DFT results

Compound	Symmetry	System	Method	Result	expt.
orthorhombic Ca₂ScMnO₅	Ima2, orthorhombic	-	PBE+U	net spin moment 0.44 μ_B/atom	-
ZrMo3N4	P-3m1	at 3 GPa	PET-OMat-S (machine-learned potential)	V/N 10.5 Å³ per atom	-
2H delafossite copper gallium oxide	-	-	HSE06+D3(BJ)-ATM	calculated energy gap 2.16 eV	CuGaO2 (phase not stated): optical gap 3.6 eV (direct absorption edge, at F and L points)
Zn4InScO7	P63/mmc	+1% biaxial strain in the (0001) plane	r²SCAN	V/N 12.6 Å³ per atom	-
tetragonal Ba₂ScNbO₆	P4/mmm, tetragonal	-	GGA-PBE	ρ 5.858 g cm⁻³; mean nearest-neighbour (NN) spacing 2.190 Å; a 4.146 Å; cell length c 8.386 Å; average Sc-site bond length (6 nearest neighbors) 2.129 Å	-
orthorhombic metatelluric acid	P2₁2₁2₁, orthorhombic	-2.25% (001) biaxial strain, out-of-plane dimension fixed	PBE0@PBE	calculated energy gap 4.29 eV	-
CuInSn	Cm	-	LDA	calculated energy gap 0.00 eV	-
Zr6AlSb	C2/m	-	SevenNet-l3i5 (machine-learned potential)	lowest optical phonon frequency at Γ (imaginary shown as negative) 72.71 cm^-1	-